Simulation summary

r2SCAN run on Ba5Sr2Au4 [C2/m] finished: mean Bader basin volume V_Bader of Ba = 36.5 Å^3, mean Bader basin volume V_Bader of Sr = 26.2 Å^3, mean Bader basin volume V_Bader of Au = 50.4 Å^3
r2SCAN run on CaAg2Au [P21/c] finished: mean Bader basin volume V_Bader of Ca = 13.9 Å^3, mean Bader basin volume V_Bader of Ag = 21.8 Å^3, mean Bader basin volume V_Bader of Au = 26.9 Å^3
r2SCAN run on Ca2Au7Al3 [P2/m] finished: mean Bader basin volume V_Bader of Ca = 14.2 Å^3, mean Bader basin volume V_Bader of Au = 25.2 Å^3, mean Bader basin volume V_Bader of Al = 10.0 Å^3
r2SCAN+rVV10 run on FrAtBr2 [R-3m] finished: mean Bader basin volume V_Bader of Fr = 42.5 Å^3, mean Bader basin volume V_Bader of At = 44.4 Å^3, mean Bader basin volume V_Bader of Br = 37.8 Å^3
r2SCAN+U run on Ca3Co2O6 [C2/c] finished: mean Bader basin volume V_Bader of Ca = 11.2 Å^3, mean Bader basin volume V_Bader of Co = 8.1 Å^3, mean Bader basin volume V_Bader of O = 12.2 Å^3
r2SCAN+U run on Cu2MgMn4(PO4)6 [P1] finished: mean Bader basin volume V_Bader of Cu = 10.9 Å^3, mean Bader basin volume V_Bader of Mg = 5.0 Å^3, mean Bader basin volume V_Bader of Mn = 8.4 Å^3, mean Bader basin volume V_Bader of P = 2.8 Å^3, mean Bader basin volume V_Bader of O = 14.8 Å^3
r2SCAN run on Mn(H2PO2)2 [R-3] finished: mean Bader basin volume V_Bader of Mn = 10.0 Å^3, mean Bader basin volume V_Bader of H = 10.8 Å^3, mean Bader basin volume V_Bader of P = 4.9 Å^3, mean Bader basin volume V_Bader of O = 17.3 Å^3
r2SCAN+U run on CsCrPuO6 [Imma] finished: mean Bader basin volume V_Bader of Cs = 35.3 Å^3, mean Bader basin volume V_Bader of Cr = 6.8 Å^3, mean Bader basin volume V_Bader of Pu = 13.1 Å^3, mean Bader basin volume V_Bader of O = 13.9 Å^3
r2SCAN run on CaGa4O7 [Pmn2_1] finished: mean Bader basin volume V_Bader of Ca = 15.9 Å^3, mean Bader basin volume V_Bader of Ga = 8.9 Å^3, mean Bader basin volume V_Bader of O = 16.8 Å^3
r2SCAN run on Ni5Ga2Al [I4/mmm] finished: mean Bader basin volume V_Bader of Ni = 12.6 Å^3, mean Bader basin volume V_Bader of Ga = 11.4 Å^3, mean Bader basin volume V_Bader of Al = 5.7 Å^3
r2SCAN+rVV10 run on K2TlCdBr6 [P21/c] finished: mean Bader basin volume V_Bader of K = 22.1 Å^3, mean Bader basin volume V_Bader of Tl = 24.2 Å^3, mean Bader basin volume V_Bader of Cd = 17.0 Å^3, mean Bader basin volume V_Bader of Br = 39.2 Å^3
r2SCAN run on RbKNa2Li12Si4O16 [I4/m] finished: mean Bader basin volume V_Bader of Rb = 23.2 Å^3, mean Bader basin volume V_Bader of K = 16.1 Å^3, mean Bader basin volume V_Bader of Na = 8.0 Å^3, mean Bader basin volume V_Bader of Li = 3.0 Å^3, mean Bader basin volume V_Bader of Si = 2.8 Å^3, mean Bader basin volume V_Bader of O = 17.2 Å^3
r2SCAN+rVV10 run on RbGaAs [C2/m] finished: mean Bader basin volume V_Bader of Rb = 29.2 Å^3, mean Bader basin volume V_Bader of Ga = 20.5 Å^3, mean Bader basin volume V_Bader of As = 35.6 Å^3
r2SCAN+rVV10 run on K4La6OsI14 [P4/mnc] finished: mean Bader basin volume V_Bader of K = 23.6 Å^3, mean Bader basin volume V_Bader of La = 24.2 Å^3, mean Bader basin volume V_Bader of Os = 39.2 Å^3, mean Bader basin volume V_Bader of I = 53.7 Å^3
r2SCAN+rVV10 run on Eu3AsSe2 [Immm] finished: mean Bader basin volume V_Bader of Eu = 20.0 Å^3, mean Bader basin volume V_Bader of As = 36.8 Å^3, mean Bader basin volume V_Bader of Se = 34.9 Å^3
r2SCAN run on Mg2Rh5GeP2 [P4/mbm] finished: mean Bader basin volume V_Bader of Mg = 5.5 Å^3, mean Bader basin volume V_Bader of Rh = 18.1 Å^3, mean Bader basin volume V_Bader of Ge = 15.1 Å^3, mean Bader basin volume V_Bader of P = 13.6 Å^3
r2SCAN run on Li6PoO6 [R-3m] finished: mean Bader basin volume V_Bader of Li = 3.0 Å^3, mean Bader basin volume V_Bader of Po = 12.0 Å^3, mean Bader basin volume V_Bader of O = 18.3 Å^3
r2SCAN+U run on NiNp3O10 [P-1] finished: mean Bader basin volume V_Bader of Ni = 8.9 Å^3, mean Bader basin volume V_Bader of Np = 14.4 Å^3, mean Bader basin volume V_Bader of O = 14.6 Å^3
r2SCAN+U run on AlTi2VO6 [P1] finished: mean Bader basin volume V_Bader of Al = 3.2 Å^3, mean Bader basin volume V_Bader of Ti = 7.6 Å^3, mean Bader basin volume V_Bader of V = 9.2 Å^3, mean Bader basin volume V_Bader of O = 12.1 Å^3
r2SCAN+U run on Mg14MnTiO16 [Pmmm] finished: mean Bader basin volume V_Bader of Mg = 4.5 Å^3, mean Bader basin volume V_Bader of Mn = 8.9 Å^3, mean Bader basin volume V_Bader of Ti = 9.5 Å^3, mean Bader basin volume V_Bader of O = 14.0 Å^3
r2SCAN+rVV10 run on Cs2Dy2NpS6 [C2/m] finished: mean Bader basin volume V_Bader of Cs = 37.3 Å^3, mean Bader basin volume V_Bader of Dy = 15.8 Å^3, mean Bader basin volume V_Bader of Np = 19.1 Å^3, mean Bader basin volume V_Bader of S = 32.9 Å^3
r2SCAN+rVV10 run on C12H19BO4 [P-1] finished: mean Bader basin volume V_Bader of C = 9.4 Å^3, mean Bader basin volume V_Bader of H = 6.1 Å^3, mean Bader basin volume V_Bader of B = 2.0 Å^3, mean Bader basin volume V_Bader of O = 15.9 Å^3
r2SCAN run on SrY2In2 [P4/mbm] finished: mean Bader basin volume V_Bader of Sr = 23.4 Å^3, mean Bader basin volume V_Bader of Y = 20.3 Å^3, mean Bader basin volume V_Bader of In = 43.4 Å^3
r2SCAN run on Cu5Ag [Cmmm] finished: mean Bader basin volume V_Bader of Cu = 11.8 Å^3, mean Bader basin volume V_Bader of Ag = 15.5 Å^3